Calculated properties

compound  space group  case  method  work function [eV]
AuIn₈  I4/mmm  (100) surface plane, 14.7 Å thick layer  HSE06  3.93
Al₄HfNi₂Y  Amm2  (010) surface plane, 4.1 Å thick layer  r2SCAN  4.15
In2Se  P-3m1  (10-11) surface, 8.9 Å film  HSE06  3.75
Se₆TaZr₂  -  neutral antisite tantalum on the zirconium sublattice (Ta_{Zr}) in a sheet, 36-atom supercell  r2SCAN  5.11
Ag₂La₄O  I4/mmm  (100) surface plane, 12.4 Å thick layer  HSEsol  2.56
Nb₂Si  I4/mcm  (101) surface plane, 3.9 Å thick layer  HSE12s  3.99
As₂Co₂CuO₈  P1̄  (001) surface plane, 6.2 Å thick layer  PBEsol  6.07
Au₃CaZn₃  -  thin film exposing the (0001) face, thickness: approx. 10 Å, indexing: ordered cell, substitution: Ba for outermost Ca  HSE06  2.34